Calculated properties

According to r2SCAN, cubic tungsten (Im-3m, No. 229) (in shear on (110) along [1-10], other stresses relaxed) has a strain energy at 17.5% shear strain of 228.7 meV atom⁻¹, a strain energy at 19.2% shear strain of 264.3 meV atom⁻¹ and a strain energy at 21% shear strain of 298.9 meV atom⁻¹.
According to transition-state theory on rev-vdW-DF2//r2SCAN+rVV10, pentakis(dimethylamido)tantalum adsorbed on a full inhibitor layer of (dimethylamino)trimethylsilane (bound by SiMe3(NMe2) → SiC5H14N* + ½ H2; 1.9 per nm²), less one molecule per cell, on clean Ru(0001) (1.57 nm² cell) (remark: not checked against measurements; with estimated vibrations) has an Arrhenius activation energy Ea,des for desorption of the intact molecule, T = 250 °C of 1.05 eV, a log10 of the rate coefficient for molecular desorption in s⁻¹ at 150 °C of 7.1, a log10 of the rate coefficient for molecular desorption in s⁻¹ at 250 °C of 9.5 and a log10 of the rate coefficient for molecular desorption in s⁻¹ at 350 °C of 11.1.
According to RPBE, hexagonal aluminum nitride (P6_3mc, No. 186) (wurtzite structure, under a constant hydrostatic tension of 2 GPa, in tension along [0001], other stresses relaxed, stress and strain counted from the hydrostatic state) (remark: not checked against measurements) has an ideal strength in tension (first peak of the true stress vs. strain curve) of 33.1 GPa and an engineering strain corresponding to the ideal tensile strength of 14.3 %.
At the PBEsol level, the band of the Si-O stretch of O bonded to Mo and Si (mixed with the Mo-O stretch of O bonded to Mo and Si; one mode per cell) at the reacting site after the step MoO2Cl2 → MoO2Cl* + Cl* on unpassivated Si(100) reconstructed into asymmetric dimers with p(2×2) periodicity (1.2 nm² cell) (remark: the product may have lower forms) shows a harmonic vibrational frequency of 748 cm-1.
At the B2GP-PLYP-D3(BJ)//ωB97X-D3(BJ) level, gaseous InMe3(SMe2) (name: (dimethyl sulfide)trimethylindium) (remark: not checked against measurements) shows a vertical IP of 8.35 eV and an adiabatic IE of 7.32 eV.
At the ωB97M-V//ωB97X-D3(BJ) level, the silylation channel of the gas-phase RhCl3 + SiH4 reaction leading to Rh(SiH3)Cl2 + HCl (remark: not checked against measurements; DFT didn't confirm the whole path; a ground state's spin is unsure; part of the path wasn't followed, so the barrier may be higher) shows a transition-state enthalpy at 298 K (relative to the separated reactants, triplet path) of -37.9 kJ/mol.
According to ωB97M-V//ωB97X-D3(BJ), gaseous SnH2(OH)2 (name: dihydridodihydroxotin) (remark: not checked against measurements) has a vertical IP of 11.09 eV, an adiabatic IE of 10.15 eV, an adiabatic electron affinity (EA_a) of 0.18 eV and an anion VDE of 1.69 eV.
According to rev-vdW-DF2, the Ti5Si3(0001) slab with one C atom substituted at the Si site 5.1 Å below its Si/Ti-terminated surface has a C height above the topmost atoms of the clean surface of -5.20 Å, a C displacement from the ideal lattice site of 0.25 Å, a d_min(C–Ti) of 2.26 Å, a Bader charge of the carbon atom of -1.82 e and a largest atomic displacement in the host lattice of 0.22 Å.
According to rev-vdW-DF2, OH adlayer/HfSi(210) (Si-terminated, b < c < a) (1.07 nm² cell) has a work function at a coverage of 0.9 per nm² of 4.30 eV, a mean atoms-in-molecules (Bader) net charge per adsorbate at 0.9 per square nanometre of -0.61 e, a work function at a coverage of 3.7 per nm² of 4.24 eV, a mean atoms-in-molecules (Bader) net charge per adsorbate at 3.7 per square nanometre of -0.61 e, a work function at a coverage of 7.5 per nm² of 4.37 eV and a mean atoms-in-molecules (Bader) net charge per adsorbate at 7.5 per square nanometre of -0.65 e.
At the r2SCAN level, an O atom (bonded to 1 In, 1 Ga and 1 Zn; 3.34 Å from the defect) at an O vacancy holding two H (charge 0; as two H on metals; the missing O was bonded to 3 In and 1 Zn; nearest metals Zn at 1.9 Å, In at 2.2 Å, In at 2.2 Å, In at 2.3 Å and Zn at 3.0 Å) in amorphous InGaZnO4 (remark: such values missed their lab check; a learned potential made the glass) shows an oxygen-17 quadrupolar coupling C_Q of 4.85 MHz and a ηQ of 0.73.
At the transition-state theory on ωB97M(2)//PBE0-D3(BJ) level, the gas-phase reaction Sn(vinyl)Cl3 → SnHCl3 + C2H2 (remark: not checked against measurements) shows a log10[k∞(200 °C)/s⁻¹] of -26.6, a log10[k∞(300 °C)/s⁻¹] of -19.5 and a log10[k∞(400 °C)/s⁻¹] of -14.6.
According to r2SCAN+rVV10, a lone Al adatom on otherwise adsorbate-free α-Al2O3(0001) (unreacted with the surface) (remark: this method missed its lab check) has an energy required to remove the adatom from the surface to vacuum as a free atom of 2.89 eV.